Computed values

When Hg substituting for Ga in Cr6GaAs (Pm-3) (1 in 4) is calculated with TM, the substitutional energy is 2.93 eV.